| Compound | Space group | Case | experiment | Method | Result |
|---|---|---|---|---|---|
| CsS2Tm | R-3m | T/K = 300 | - | r2SCAN+rVV10 | κ_lat (a axis) 4.8 W/(m·K); phonon thermal conductivity along b 4.8 W/(m·K); lattice thermal conductivity along [001] 3.1 W/(m·K) |
| B2CoCrO6 | R-3 | T/K = 600 | - | r2SCAN+U | κ_ph 20 W/(m·K); isotopically pure lattice thermal conductivity 20 W/(m·K); phonon thermal conductivity κ_ph in grains of size 100 nm 14 W/(m·K); lattice component of thermal diffusivity 4.8 mm²/s; C_V 4.15 MJ/(m³ K); heat-capacity-weighted relative anharmonic linewidth (% of phonon frequency) 1.6 |
| triclinic perovskite bismuth nickelate | - | T/K = 300 | - | r2SCAN+U | κ_lat (a axis) 3.5 W/(m·K); phonon thermal conductivity along b 3.0 W/(m·K); lattice thermal conductivity along [001] 3.0 W/(m·K) |
| CaCuMg30O32 | P4/mmm | T/K = 600 | - | DFT (r2SCAN) | κ_lat (a axis) 12 W/(m·K); phonon thermal conductivity along b 12 W/(m·K); lattice thermal conductivity along [001] 13 W/(m·K) |
| AsInSeZn | R3m | T/K = 300 | - | r2SCAN+rVV10 | κ_lat (a axis) 9.9 W/(m·K); phonon thermal conductivity along b 9.9 W/(m·K); lattice thermal conductivity along [001] 11 W/(m·K) |
| tetragonal spinel iron chromite | - | T/K = 300 | FeCr2O4 (chromite, Fd-3m): thermal conductivity 2.52 W/(m K) (polycrystal, 298 K) | r2SCAN+U | κ_lat (a axis) 19 W/(m·K); phonon thermal conductivity along b 19 W/(m·K); lattice thermal conductivity along [001] 19 W/(m·K) |
| ScSe3Y | R3 | T/K = 600 | - | r2SCAN+rVV10 | κ_ph 1.7 W/(m·K); isotopically pure lattice thermal conductivity 1.7 W/(m·K); phonon thermal conductivity κ_ph in grains of size 100 nm 1.3 W/(m·K); lattice component of thermal diffusivity 1.1 mm²/s; C_V 1.54 MJ/(m³ K); heat-capacity-weighted relative anharmonic linewidth (% of phonon frequency) 3.4 |
| CaIrO6Pd | P-31c | T/K = 300 | - | DFT (r2SCAN) | κ_lat (a axis) 13 W/(m·K); phonon thermal conductivity along b 13 W/(m·K); lattice thermal conductivity along [001] 4.3 W/(m·K) |
| BaIrMnO6 | P312 | T/K = 300 | - | r2SCAN+U | κ_ph 5.4 W/(m·K); isotopically pure lattice thermal conductivity 5.5 W/(m·K); phonon thermal conductivity κ_ph in grains of size 100 nm 4.1 W/(m·K); lattice component of thermal diffusivity 2.5 mm²/s; C_V 2.16 MJ/(m³ K); heat-capacity-weighted relative anharmonic linewidth (% of phonon frequency) 1.0 |
| Al2BaO8Ti2 | P-3 | T/K = 300 | - | DFT (r2SCAN) | κ_ph 3.7 W/(m·K); isotopically pure lattice thermal conductivity 3.7 W/(m·K); phonon thermal conductivity κ_ph in grains of size 100 nm 3.0 W/(m·K); lattice component of thermal diffusivity 2.1 mm²/s; C_V 1.80 MJ/(m³ K); heat-capacity-weighted relative anharmonic linewidth (% of phonon frequency) 2.1 |
| CoCrFeO4 | Imma | T/K = 300 | - | r2SCAN+U | κ_ph 28 W/(m·K); isotopically pure lattice thermal conductivity 28 W/(m·K); phonon thermal conductivity κ_ph in grains of size 100 nm 12 W/(m·K); lattice component of thermal diffusivity 9.4 mm²/s; C_V 3.00 MJ/(m³ K); heat-capacity-weighted relative anharmonic linewidth (% of phonon frequency) 0.82 |
| InMgS4Sc | Imma | T/K = 300 | - | DFT (r2SCAN) | κ_ph 8.7 W/(m·K); isotopically pure lattice thermal conductivity 8.8 W/(m·K); phonon thermal conductivity κ_ph in grains of size 100 nm 4.0 W/(m·K); lattice component of thermal diffusivity 5.1 mm²/s; C_V 1.71 MJ/(m³ K); heat-capacity-weighted relative anharmonic linewidth (% of phonon frequency) 1.6 |
| Ca3SSe2 | Immm | T/K = 300 | - | r2SCAN+rVV10 | κ_ph 11 W/(m·K); isotopically pure lattice thermal conductivity 12 W/(m·K); phonon thermal conductivity κ_ph in grains of size 100 nm 6.6 W/(m·K); lattice component of thermal diffusivity 7.3 mm²/s; C_V 1.57 MJ/(m³ K); heat-capacity-weighted relative anharmonic linewidth (% of phonon frequency) 0.80 |
| knebelite (FeMnO4Si) | - | T/K = 300 | - | r2SCAN+U | κ_ph 3.8 W/(m·K); isotopically pure lattice thermal conductivity 3.8 W/(m·K); phonon thermal conductivity κ_ph in grains of size 100 nm 3.1 W/(m·K); lattice component of thermal diffusivity 1.4 mm²/s; C_V 2.66 MJ/(m³ K); heat-capacity-weighted relative anharmonic linewidth (% of phonon frequency) 3.2 |
| O6SrW2 | C2/m | T/K = 600 | - | r2SCAN+U | κ_lat (a axis) 2.7 W/(m·K); phonon thermal conductivity along b 3.0 W/(m·K); lattice thermal conductivity along [001] 1.6 W/(m·K) |
| Ge2B2O5 | P1 | at 600 K | - | DFT (r2SCAN) | κ_ph 1.7 W/(m·K); isotopically pure lattice thermal conductivity 1.7 W/(m·K); phonon thermal conductivity κ_ph in grains of size 100 nm 1.4 W/(m·K); lattice component of thermal diffusivity 0.58 mm²/s; C_V 2.88 MJ/(m³ K); heat-capacity-weighted relative anharmonic linewidth (% of phonon frequency) 4.9 |